The reaction MoO2Cl2 → MoO2Cl* + Cl* at a full inhibitor layer of (dimethylamino)trimethylsilane (bound by SiMe3(NMe2) → SiC3H9* + C2H6N*; 1.1 per nm²) on (2×2) oxygen-covered Ru(0001) surface (¼ ML in threefold hcp sites) (1.76 nm² supercell) was studied in rev-vdW-DF2//r2SCAN+rVV10 (remark: not checked against measurements), where its reaction energy with the products still adsorbed, referenced to the separated reactants equals -2.39 eV.
Within transition-state theory on rev-vdW-DF2//r2SCAN+rVV10, bis(ethylcyclopentadienyl)ruthenium adsorbed on a full inhibitor layer of acetone (bound by acetone → C3H5O* + ½ H2; 3.4 per nm²), less one molecule per cell, on clean (100) surface of TiN (1.78 nm² supercell) (remark: not checked against measurements; with estimated vibrations) is found to have an Arrhenius activation energy for molecular desorption (250 °C) of 0.88 eV, a base-10 logarithm of the rate constant for desorption of the intact molecule in s⁻¹ at 150 °C of 7.8, a base-10 logarithm of the rate constant for desorption of the intact molecule in s⁻¹ at 250 °C of 9.8 and a base-10 logarithm of the rate constant for desorption of the intact molecule in s⁻¹ at 350 °C of 11.1.
H2 adsorbed on a full inhibitor layer of aniline (bound by aniline + OH* → C6H6N* + H2O; 2.7 per nm²) on amorphous MoO$_{3}$, OH coverage 4.1 nm⁻² (native MoOx model) (1.46 nm² supercell) was studied in transition-state theory on HSE06-D3(BJ)//r2SCAN+rVV10 (remark: r2SCAN+rVV10 missed its lab check on layers' densities and losses; one patch of a glass that a learned potential made), where its base-10 logarithm of the rate constant for desorption of the intact molecule in s⁻¹ at 150 °C equals 12.2, its base-10 logarithm of the rate constant for desorption of the intact molecule in s⁻¹ at 250 °C equals 12.2, its base-10 logarithm of the rate constant for desorption of the intact molecule in s⁻¹ at 350 °C equals 12.2 and its base-10 logarithm of the rate constant for desorption of the intact molecule in s⁻¹ at 450 °C equals 12.2.
Within transition-state theory on HSE06-D3(BJ)//r2SCAN+rVV10, the reaction Ru(chd)(CO)2* + H2 → Ru(chd)(CO)(H2)* + CO on amorphous HfO$_{2}$ (6.7 OH·nm⁻²) following chemisorption of Ru(chd)(CO)$_{3}$ as Ru(chd)(CO)$_{2}$* + CO (1.19 nm² supercell, gas pressure 10 Pa) (remark: not checked against measurements; one patch of a glass that a learned potential made; with estimated vibrations) is found to have a log10 of the forward rate constant from the adsorbed state (s⁻¹) at 250 °C of -2.7.